Computed values

We ran r2SCAN+rVV10 on the reaction La-O + H2O → La-OH + H-O of one molecule with one La-O bond in La2O3 glass (at one 2.45 Å bond picked for a low transition state, with the attacked La bonded to 6 O, and the leaving O to 4 La at angles of 91°, 102° and 152° to the bond, at the transition state) (remark: a learned potential made the glass; other bonds change too; the attacked bond doesn't fully break) and found that its imaginary wavenumber with the rest of the glass held still is 287 cm-1, its distance from the attacked La to the leaving O is 2.58 Å, its distance from the attacked La to the molecule's O is 2.77 Å, its distance from the molecule's O to the transferred H is 1.14 Å and its distance from the leaving O to the transferred H is 1.31 Å. We ran LAK on r2SCAN geometries on a Ga atom (bonded to 4 O; 3.84 Å from the defect) at interstitial H (charge -1; as a hydroxyl; nearest metals Ga at 2.4 Å, Ga at 2.6 Å, Ga at 2.9 Å, Zn at 3.0 Å and Ga at 3.1 Å) in amorphous Ga-Zn oxide (Ga:Zn = 2:1) (remark: such values missed their lab check; a learned potential made the glass; metals trap two of the electrons) and found that its quadrupole coupling C_Q of ⁷¹Ga is 24.7 MHz. We ran r2SCAN with a full core hole on an O atom (neighbours Zn at 1.86 Å (which has 4 O), Zn at 1.87 Å (4 O), Zn at 1.93 Å (4 O)) in amorphous In-Ga-Zn oxide (In:Ga:Zn = 1:3:6) (defect-free, quenched sample 8, 1 eV broadening, energy scale calibrated to ZnO's measured peak) (remark: such values missed their lab check; a learned potential made the glass) and found that its onset of the O K-edge absorption (where the cross-section reaches 0.25 Mb) is 531.84 eV, its centroid of the O K-edge absorption (over 528 to 548 eV) is 538.75 eV, its peak energy of the O K-edge absorption (1st of 3 peaks) is 534.8 eV, its peak energy of the O K-edge absorption (2nd of 3 peaks) is 536.9 eV and its peak energy of the O K-edge absorption (3rd of 3 peaks) is 543.1 eV. We ran rev-vdW-DF2 on the reaction Al(C2H5)2(Cp)* → Al(C2H5)2* + (Cp)* on Al/Ru-terminated RuAl(110) (remark: this method puts whole depositions too far uphill; an adsorbate's ring lies on the surface, and has nearly left its metal) and found that its reaction energy (each species adsorbed separately) is -0.25 eV. We ran r2SCAN on an O atom (bonded to 1 In, 1 Ga and 1 Zn; 3.23 Å from the defect) at interstitial H (charge -1; as H on metal; nearest metals In at 1.8 Å, In at 1.9 Å, Zn at 2.7 Å, Zn at 3.0 Å and In at 3.2 Å) in amorphous In-Ga-Zn oxide (In:Ga:Zn = 2:1:1) (remark: such values missed their lab check; a learned potential made the glass; usually not the lowest form at this charge) and found that its quadrupole coupling C_Q of ¹⁷O is 2.03 MHz and its field-gradient asymmetry η is 0.61. When the aqueous ligand exchange [Ce(H2O)8]³⁺ + C4H5NO4²⁻ → [Ce(C4H5NO4)(H2O)6]⁺ + 2 H2O (ligand, in any protonation state: L-aspartate) is calculated with ωB97M-V/SMD//B3LYP-D4 with 12 explicit outer waters (remark: this method missed its lab check; the method's mean absolute error on like measurements is 2.5 log units), the log10 of the binding constant at 25 °C is 9.1 and the standard Gibbs energy of reaction at 25 °C is -52.0 kJ/mol. We ran r2SCAN on HSE06 geometries on Li on Mg's site next to Na on Mg's site in MgO (Fm-3m) (charge 0, spin 1, about C2v symmetry, nucleus: O with 6 Mg at 2.10 to 2.17 Å, 2.73 Å from the atom with the most spin, mean of 2 alike) (remark: HSE06, which gave the structure, may spread the hole too far; in a test radical the isotropic part was over 25% off the all-electron value) and found that its isotropic ¹⁷O hyperfine coupling a is -9.21 MHz and its axial ¹⁷O hyperfine coupling b (A∥ = a + 2b) is -10.4 MHz. We ran ωB97M-V/SMD//B3LYP-D4 with no outer waters on the [Pb(C3H4N2)2(H2O)4]2+ cation in aqueous media (distorted pentagonal pyramidal, singlet, ligand bound by 2 ring N, protonated at ring N ×2; ligand, in any protonation state: pyrazole) and found that its HOMO energy is -9.629 eV, its LUMO energy (may be a diffuse state) is 0.494 eV, its continuum solvation energy is -766.7 kJ/mol and its dipole moment (about the center of mass) is 7.11 D. When the ligand transfer O* + TaF5 → O-TaF4* + F*, which hands F to a top In atom (originally bonded to 5 O) on (111)-oriented bixbyite In2O3 with a clean surface (1.78 nm² cell) is calculated with HSE06-D3(BJ)//r2SCAN+rVV10 (remark: not checked against measurements; the ligand ends on another atom), the reaction energy (from the separated reactants to the product) is -2.17 eV. We ran r2SCAN+rVV10 on 6-layer WSe2 (stacking AbA, CaC, AbA, BcB, CaC, AbA) (sites lettered from the bottom, anions in capitals) and found that its lattice constant (fixed at the lone layer's) is 3.303 Å, its electrostatic potential step (vacuum above minus below) is -146.6 mV and its out-of-plane 2D polarization (positive upward) is -1.298 pC/m. When the band of the bend of NH bonded to two Si (mixed with the bend of CH bonded to two C and Ru; 2 modes per cell) at the reacting site after the step N-H* + Ru(EtCp)(dmpd) → N-Ru(EtCp)* + Hdmpd (dmpd = 2,4-dimethylpentadienyl) on β-Si3N4(0001) surface terminated with 6.0 NH2 and 6.0 NH per nm² (1.5 nm² cell) is calculated with r2SCAN+rVV10 (remark: not checked against measurements; the product may have lower forms), the infrared intensity (per cell, field normal to the surface) is 5.6 km/mol. When a short-circuited Al(001)/BaTiO3(001)/Al(001) capacitor with a tetragonal P4mm film (16 cation planes thick, ending in TiO2 below and BaO above, fcc Al strained to fit the film, started as one domain, polarized away from the top interface, planes counted from the interface that the polarization points away from) is calculated with r2SCAN+rVV10 (remark: not checked against measurements; an electrode reconstructed), the density of states at the Fermi level in cation plane 1 is 0.020 per eV per cation, the density of states at the Fermi level in cation plane 2 is 0.58 per eV per cation, the density of states at the Fermi level in cation plane 3 is 0.0060 per eV per cation, the density of states at the Fermi level in cation plane 4 is 0.40 per eV per cation, the density of states at the Fermi level in cation plane 5 is 0.0046 per eV per cation and the density of states at the Fermi level in cation plane 6 is 0.34 per eV per cation. When an O vacancy with one H inside, in amorphous GaSnO (cation ratio Ga:Sn = 1:1) (mean over sites) is calculated with DD-PBE0 (remark: a learned potential made the glass; not checked against measurements), the lowest single-hop barrier (charge +1, from H on metal to a hydroxyl) is 1.18 eV. We ran HSE06-D3(BJ)//r2SCAN+rVV10 on the reaction O-Ge(OMe)3* + Se(SiMe3)2 → O-Ge(OMe)2(Se(SiMe3))* + SiMe3(OMe) (ligand swap with a co-reactant; following O-H* + Ge(OMe)4 → O-Ge(OMe)3* + MeOH; the grafted Ge is bonded to one O of the surface) on α-cristobalite SiO2(101) surface with 4.9 single silanol groups/nm² (1.63 nm² cell) and found that its lowest unoccupied level of the slab (after the step, with any gaseous product gone, relative to vacuum) is -1.29 eV. When V_O with added S near the a-Al2O3/a-InGaZnO4 interface (0.2 Å into the amorphous InGaZnO4 from interface 1) is calculated with HSE06 (remark: one site in one model; a metastable level; its depth differs with its charge; this method missed its lab check), the transition level above valence band of amorphous InGaZnO4 (+3/+2) is 1.26 eV. We ran rev-vdW-DF2 on the reaction Ti(CH3)Cl3* → TiCl3* + CH3* on Al-terminated Al3Ti(110) precovered with 17.1 H per nm² (1.4 nm² cell) (remark: the saddle has no imaginary mode on a rigid slab; the layer rearranges into a higher form than its reference, and a lower one may exist; the search may have missed a lower arrangement of the layer) and found that its Ti-C distance in the transition state (breaking bond) is 2.95 Å, its net Bader charge on the adsorbate in the transition state is -0.92 e and its zero-point correction to the forward barrier is 0.00 eV. We ran LAK on r2SCAN geometries on an In atom (bonded to 5 O at 2.05 to 2.28 Å) in amorphous 10:1:1 indium-gallium-zinc oxide (defect-free, quenched sample 5) (remark: such values missed their lab check, which had only other elements; a learned potential made the glass) and found that its quadrupole coupling C_Q of ¹¹⁵In is 157 MHz. When Ti on the Ni site at the (111) twin boundary in MnP-type NiSi (one solute atom per 1.14 nm²) is calculated with PBEsol (remark: not checked against measurements; may depend strongly on the coverage; the cut leaves faces that lie above the crystal's plain ones), the Rice-Wang change in the work of separation per solute atom (negative if embrittling) (solute left where the cleavage finds it) is 0.40 eV. We ran LDA on tetragonal (P42/nmc) HfO2 with Y on 3.12% of the cation sites and H on 1.56% of the anion sites (stress-free, one quasi-random Hf31YO63H cell) (remark: the same calculation in r2SCAN+rVV10 missed its lab check; functionals disagree widely) and found that its mean static permittivity (at fixed strain) is 57.0, its lowest principal static permittivity (at fixed strain) is 18.6, its middle principal static permittivity (at fixed strain) is 74.5 and its highest principal static permittivity (at fixed strain) is 78.1. We ran r2SCAN with half a core hole on an O atom (neighbours Ga at 1.89 Å (which has 4 O), Ga at 1.90 Å (4 O), Zn at 2.07 Å (4 O)) in amorphous Ga-Zn-O with Ga:Zn = 1:2 (defect-free, quenched sample 7, 1 eV broadening, energy scale calibrated to ZnO's measured peak) (remark: not checked against measurements; a learned potential made the glass) and found that its peak cross-section of the O K-edge absorption (1st of 4 peaks) is 1.11 Mb, its peak cross-section of the O K-edge absorption (2nd of 4 peaks) is 1.37 Mb, its peak cross-section of the O K-edge absorption (3rd of 4 peaks) is 0.85 Mb and its peak cross-section of the O K-edge absorption (4th of 4 peaks) is 0.50 Mb. We ran r2SCAN on an O atom (neighbours Zn at 1.86 Å (which has 4 O), Zn at 1.98 Å (3 O), In at 2.07 Å (5 O); 2.67 Å from the defect) at interstitial H (charge -1; as H on metal; nearest metals Zn at 1.6 Å, In at 2.2 Å, Zn at 2.4 Å, Zn at 3.1 Å and In at 3.3 Å) in amorphous In-Zn-O with In:Zn = 1:2 (remark: such values missed their lab check; a learned potential made the glass; usually not the lowest form at this charge) and found that its quadrupole coupling C_Q of ¹⁷O is 3.71 MHz and its field-gradient asymmetry η is 0.35. We ran PBEsol on the band of the rock of CH3 bonded to Si (the higher in wavenumber of 2 such; 3 modes per cell) at the reacting site after the step SiMe3(NMe2) → SiMe3* + NMe2* on clean Cu(110) surface (1.1 nm² cell) (remark: not checked against measurements; the product may have lower forms) and found that its infrared intensity (per cell, field normal to the surface) is 55 km/mol. When the intermediate in the aqueous cleavage of the Si-N bond of Si(CH2SiH3)(OH)2-NHSiH3 (a cluster model of SiCN) by HF with H3PO4 (3 further explicit waters, etchant at 1 mol/L, its parts already together, associative path; at this point: adduct) is calculated with B3LYP-D4/C-PCM, the Si-N distance (bond to the leaving group) is 2.043 Å, the Si-F distance (new bond) is 1.712 Å and the angle between the new bond and the bond to the leaving group is 174 degrees. We ran LAK on r2SCAN geometries on an In atom (bonded to 5 O at 2.07 to 2.21 Å) in amorphous In-Ga oxide (In:Ga = 3:1) (defect-free, quenched sample 8) (remark: such values missed their lab check, which had only other elements; a learned potential made the glass) and found that its quadrupole coupling C_Q of ¹¹⁵In is 214 MHz.